Computed values

PuBaNa₂Br₈ (space group P2/m) / r2SCAN+rVV10 / magnetic moment 0.33 μB per atom
Y6FeAl2 (space group P-62m) / r2SCAN / magnetic moment 0.14 μB per atom
C₃₀H₃₀Gd₂N₂O₁₆ (space group P1̄) / r2SCAN+rVV10 / magnetic moment 0.09 μB per atom
Pu₃PaBa₄O₁₂ (space group C2/m) / r2SCAN / magnetic moment 0.00 μB per atom
AgScPaS4 (space group Imma) / r2SCAN / magnetic moment 0.00 μB per atom
Pd₆NiTa (space group I4/mmm) / r2SCAN / magnetic moment 0.00 μB per atom
Ga₃Ti₅Mg (space group P6₃/mcm) / r2SCAN / magnetic moment 0.00 μB per atom
Ir₃Ni (space group Imm2) / r2SCAN / magnetic moment 0.48 μB per atom
NbTiZr (space group C2/m) / r2SCAN / magnetic moment 0.00 μB per atom
ZnPu₂Si₃ (space group Fmmm) / r2SCAN / magnetic moment 0.00 μB per atom
K2CdPu3O12 (space group P2/c) / r2SCAN / magnetic moment 0.22 μB per atom
Co₂RaF₆ (space group P3̄1m) / r2SCAN+U / magnetic moment 0.67 μB per atom
Tl₂Co(H₂P₂O₇)₂·2H₂O (space group P1̄) / r2SCAN+U / magnetic moment 0.10 μB per atom
Ce₂P₃N₇ (space group C2/c) / r2SCAN / magnetic moment 0.17 μB per atom
Ni₃OF₅ (space group Pm) / r2SCAN+U / magnetic moment 0.00 μB per atom
thiospinel Ni₂CuS₄ / r2SCAN / magnetic moment 0.14 μB per atom